Computed values

Compound & Case & Functional & Remark & Bond-averaged F-Zr ICOHP for added F atoms with Zr coordination number 2 [eV] & avg. F-Zr bond order from ICOBI, added F on 2 Zr \\
\hline
rearranged, initially bare monoclinic ZrO$_{2}$(001) surface in which 11.2 O atoms per nm² have each been replaced by 2 F & periodic surface cell, 1.07 nm² in area & r²SCAN+rVV10 & a rebuilt layer, which a real surface needn't reach; from a provisional projection & -3.73 & 0.40 \\